zinc-blende GaP (F-43m), Mo on Ga's site, charge +1, 2 unpaired electrons, no free-carrier scattering, 1e20 defects/cm³ | HSE06 (partly with r2SCAN force constants) + T-matrix and Boltzmann transport (remark: the same calculation in r2SCAN missed its lab check on dopants that give free carriers; the defect's scattering is probably a little low; leaves out scattering by the defect's spin or reorientation; from a small supercell, whose images affect the defect strongly) | κL (300 K, boundary MFP 20 nm) 6.92 W/(m·K) | κL (300 K, boundary MFP 100 nm) 16.3 W/(m·K) | κL (300 K, boundary MFP 1000 nm) 37.2 W/(m·K)
gaseous ReO(NMe2), name: (dimethylamido)oxorhenium | ωB97M-V//ωB97X-D3(BJ) (remark: the singlet is spin-contaminated, so the true gap is probably about twice this) | singlet–triplet electronic energy gap (ES − ET) 0.31 eV
clean Ru(0001), reaction NiCp2 → Ni(C5H5)* + C5H5* (NiCp2 = bis(cyclopentadienyl)nickel), A = 1.01 nm², P = 10 Pa | transition-state theory on rev-vdW-DF2//r2SCAN+rVV10 (remark: this method missed its lab check on sticking probabilities; a higher saddle may lie on the way; crowded by its periodic images; the adsorbed molecule has a nearly broken bond; with estimated vibrations) | log k (base 10, k in s⁻¹) for the surface reaction from the adsorbed state at 250 °C 9.6
wurtzite AlN containing 8.33 at.% lutetium relative to total cations, fully relaxed, one Al44Lu4N48 SQS, uniform switching through the layered hexagonal (P6_3/mmc) structure | r2SCAN+rVV10 (remark: not checked against measurements) | activation barrier for ferroelectric switching 204.8 meV per formula unit | energy difference between the reversed and initial states at fixed dopant positions 0.3 meV per formula unit | spontaneous polarization Ps (half the switched charge along c) 128.2 μC/cm²
a shorted capacitor of wurtzite Al0.67Sc0.33N (0001) between Al(111) electrodes, 8 cation planes thick, ordered alloy with zigzag chains of the rarer cation, fcc Al strained to fit the film, abrupt single-domain model, with 1 N added for each outermost cation at its top interface, at the bottom electrode | PBEsol with a finer k-mesh on r2SCAN+rVV10 geometries (remark: the same calculation in r2SCAN+rVV10 missed its lab check; an electrode reconstructed; a band edge is near the Fermi level in r2SCAN+rVV10, so carriers may spill into the film; includes any change in the interface's bonding) | Φn(P away from electrode) − Φn(P toward electrode) -0.27 eV
entrance-channel complex of the gas-phase MoCl4 + AlH(CH3)2 → MoHCl3 + Al(CH3)2Cl exchange reaction, total spin 1 | PW6B95-D3(BJ)//ωB97X-D3(BJ) (remark: not checked against measurements) | enthalpy relative to the separated reactants at 298 K -52.5 kJ/mol
low-density amorphous InGaZnO4 (4.75 g/cm³), O atom (bonded to 2 In and 1 Zn at 1.95 to 2.06 Å), sample 3, generated by quenching, no defect introduced | DFT (r2SCAN) (remark: such values missed their lab check; a learned potential made the glass) | oxygen-17 quadrupolar coupling C_Q 5.40 MHz | EFG asymmetry parameter η 0.37
PSG with a 1:8 P:Si atomic ratio (modeled as Si32P4O74), one N2 molecule | rev-vdW-DF2 on r2SCAN+rVV10 geometries (remark: not checked against measurements; the glass is a bond-switching model) | median percolation barrier for permeation through 5 glass cells, each measured from the free gas 0.98 eV | median percolation barrier for diffusion through 5 glass cells, each measured from its deepest site 1.23 eV
hexagonal Ti2AlC (P63/mmc, hexagonal), Ru_i | RPBE on r2SCAN geometries (remark: not checked against measurements) | heat of solution of Ru from bulk ruthenium 0.62 eV
isolated system of two neutral rhodium atoms, lowest electronic state found, head-on collision, vs. center-of-mass energy | scalar-relativistic Hartree-Fock (remark: not checked against measurements) | r_min(E = 3 eV) 2.035 Å | r_min(E = 10 eV) 1.686 Å | r_min(E = 30 eV) 1.408 Å | r_min(E = 100 eV) 1.138 Å | r_min(E = 300 eV) 0.915 Å | r_min(E = 1000 eV) 0.694 Å
a-HfO2 (6.7 OH/nm²), dichlorobis(cyclopentadienyl)hafnium adsorbed on a full inhibitor layer of bis(dimethylamino)dimethylsilane (bound by SiMe2(NMe2)2 + H* → SiC4H12N* + C2H7N; 1.7 per nm²), less one molecule per cell,, 1.19 nm² surface unit cell | optB88-vdW//r2SCAN+rVV10 (remark: not checked against measurements; one patch of a glass that a learned potential made) | energy of molecular adsorption, with negative values meaning bound -1.55 eV
amorphous In-Zn oxide (In:Zn = 1:3), O atom (bonded to 1 In and 3 Zn; 3.87 Å from the defect) at an O vacancy holding one H (charge +1; as H on metal; the missing O was bonded to 3 In and 1 Zn; nearest metals Zn at 2.0 Å, In at 2.1 Å, In at 2.2 Å, In at 2.7 Å and Zn at 2.8 Å) | DFT (r2SCAN) (remark: not checked against measurements; a learned potential made the glass; without the cell's charged background, about 0.2 eV higher per unit of positive charge; with the core hole its sign may differ) | initial-state chemical shift of the O 1s binding energy from its mean in the defect-free film 0.42 eV | initial-state O 1s core-level binding energy shift relative to the same atom in the defect-free structure 0.00 eV
NH2 adsorbed on bare TiN(100), coverage 0.86 per nm², intact | rev-vdW-DF2 | shortest adsorbate–surface N–Ti distance 1.95 Å
diamond cubic Si, Ni_Si, charge -2, spin 1, about C3v symmetry, nucleus: Si with 4 Si at 2.36 to 2.37 Å, 3.8 Å from the atom with the most spin, mean of 6 alike | PBEsol on HSE06 geometries (remark: the isotropic part lacks core polarization) | ²⁹Si Fermi contact term -14.0 MHz | ²⁹Si anisotropic HFCC A_aniso (A∥ = A_iso + 2A_aniso) -1.65 MHz
reaction acac* + HI* → Hacac* + I* on Ni(111), Hacac: acetylacetone (enol), acac: acetylacetonate | RPBE//rev-vdW-DF2 (remark: not checked against measurements) | reaction energy with each species adsorbed separately -1.61 eV
La/V co-substituted anatase TiO2 with 1 La and 1 V on the Ti sublattice per 8 f.u., most stable configuration found, fully relaxed cell, P1 symmetry, ideal anatase axes with a ≤ b | DFT (PBEsol) (remark: not checked against measurements; functionals give different space groups) | cell parameter a 3.719 Å | lattice parameter b 3.817 Å | length of lattice vector c 10.556 Å | cell volume per formula unit 37.45 Å^3 | largest cell-angle deviation Δθ_max from 90° 1.5 °
the reaction CO2* → CO* + O* on Mo(110) precovered with 7.1 CO per nm², 1.12 nm² cell | harmonic transition-state theory on RPBE//rev-vdW-DF2 (remark: no saddle, as the path falls straight to the products) | log10 kf(200 °C) in s⁻¹ 13.0 | log10 kf(300 °C) in s⁻¹ 13.1 | log10 kf(400 °C) in s⁻¹ 13.1 | log10 of the reverse rate constant in s⁻¹ at 300 °C, per site at unit coverages -0.8
a single Ru adatom at a B step (with a triangular microfacet) of Ir(111) | transition-state theory on r2SCAN+rVV10 (remark: this method missed its lab check on barriers; functionals disagree on its spin) | single-path rate of terrace migration by hopping at 25 °C 1.2e+08 s⁻¹ | single-path rate of terrace migration by hopping at 100 °C 8.6e+08 s⁻¹ | single-path rate of terrace migration by hopping at 250 °C 8.2e+09 s⁻¹ | single-path rate of terrace migration by hopping at 400 °C 2.9e+10 s⁻¹
Si dangling bond with two N and one O back bonds near the Si(001)/Si2N2O interface, 3.5 Å into the amorphous Si2N2O from interface 1, total charge +1, reaction: among the atoms of Si-H + H on an anion, a step that breaks O-H and forms H-H | HISS + transition-state theory with a kT/h prefactor (remark: one path at one site in one model; a more direct path may be much lower; the H2 is bound to the site; not checked against measurements) | log10 of the forward rate constant (s⁻¹) from the ZPE-corrected barrier at 125 °C 4.6 | log10 of the forward rate constant (s⁻¹) from the ZPE-corrected barrier at 400 °C 8.2
Cu(111) surface carrying 1.5 adsorbed fluorine atoms per nm², with no termination before adsorption, removal of one surface atom as Cu(g), surface unit cell of 0.66 nm² | RPBE//r2SCAN+rVV10 (remark: not checked against measurements; an upper bound) | minimum removal energy over the sites sampled, any ligands coming from the surface 3.42 eV
the gas-phase reaction SnEtCl3 → SnEtCl2 + Cl | r2SCAN-D4//PBE0-D3(BJ) | enthalpy of bond dissociation at 298 K 357.1 kJ/mol
Mg on Ga's site near the interface of amorphous Al2O3 on amorphous InGaZnO4, 2.3 Å into the amorphous InGaZnO4 from interface 1 | HISS (remark: one site in one model; shallow levels aren't counted; includes a wider rearrangement of the stack) | equilibrium charge state for EF = E_VBM of a-InGaZnO4 1 e | q(EF = E_CBM), a-InGaZnO4 -1 e
first transition state in the aqueous cleavage of the Si-Ge bond of Si(OSiH3)2(GeH3)-GeH3 (a cluster model of SiGe under its native oxide) by OH⁻, 3 further explicit waters, etchant at 1 mol/L, associative path; at this point: Si-O forms and H transfer | ωB97M-V/SMD//B3LYP-D4 | WBI of the Si–Ge bond to the leaving group 0.92 | intrinsic atomic orbital (IAO) charge on the Si center 1.13 e | q_IAO(leaving Ge) 0.19 e | Wiberg bond order of the Si–O bond being formed 0.08
hexagonal GaN, nearest-neighbor Li_Ga–H_i pair, net spin moment: 1 μB for charge 0, 0 μB for charge -1 | DD-r2SCAN | ΔQ in the one-dimensional configuration coordinate diagram (0/-1) 1.86 amu^½ Å | max. atomic displacement, 0/-1 0.15 Å